DFT results

tetragonal VTiC2(110) surface (space group P4/mmm, #123), thickness t = 10.5 Å / r2SCAN / density of states within about 0.2 eV of the Fermi level: 0.445 states/eV per atom
orthorhombic Ga4PN2As (space group Amm2, #38) / PBEsol / volume: 15.9 Å³/atom
orthorhombic MoHfSi(010) surface (space group Pnma, #62), thickness t = 6.9 Å / PBEsol / density of states within about 0.2 eV of the Fermi level: 0.587 states/eV per atom
monoclinic Sn3Cd2O8(100) surface (space group C2/m, #12), thickness t = 10.6 Å / PBE / ionization energy: 6.35 eV
trigonal CsSbP2O8 (space group P-3, #147), substitutional nitrogen impurity at the oxygen site (4-fold site), x_N = 12.5% / r2SCAN / lattice constant a: 4.862 Å / lattice constant c: 9.459 Å / mean distance from the doped site to its nearest neighbour: 1.583 Å / change in volume per atom: 2.992 %
L10 FeNi (space group P4/mmm), (110) surface, 8.7 Å film / PBEsol / mean distance to the nearest neighbour: 2.450 Å / distance between the film's outermost nuclei: 7.014 Å / shortest distance between two atoms: 2.430 Å
K2Pb2Si2O7 (space group P-3), P substituting for O (2-fold site), 1 in 14 / WC / calculated gap between filled and empty levels: 0.000 eV
ZrSSe, neutral vacancy on the sulfur sublattice in a sheet, 36-atom host supercell / r2SCAN / work function: 4.96 eV
niggliite (SnPt) / PBE / density of states within about 0.4 eV of the Fermi level: 0.344 states/eV per atom
hexagonal Pd5Sr (space group P6/mmm, #191) / r2SCAN+rVV10 / density of states within about 0.4 eV of the Fermi level: 0.789 states/eV per atom
stannite-type CZTSe, substitutional iodine impurity at the selenium site, site fraction 1/20 / PBE (remark: doubtful) / substitution energy: 0.52 eV
monoclinic Ga4Te2SeS (space group Pm, #6), sheet, 1L nanosheet / HSE06@PBE / calculated band gap: 2.11 eV
tetragonal Sc4YN5 (space group I4/mmm, #139), substitutional zirconium impurity at the yttrium site, site fraction 1/5 / PBEsol / density of states within about 0.4 eV of the Fermi level: 0.069 states/eV per atom
10H-lead iodide, sheet, 3-layer slab / PBE+D3(BJ) / mean distance to the nearest neighbour: 3.241 Å / height between the outermost atoms: 17.77 Å / mean spacing of the layers: 6.988 Å
tetragonal Nb2TiCN2 (space group I4mm, #107) / MACE-MPA-0 (machine-learned potential) / bulk modulus: 288 GPa
Ba2Mg (space group I4/mcm), (101) surface, 11.2 Å film / PBEsol / work function: 2.48 eV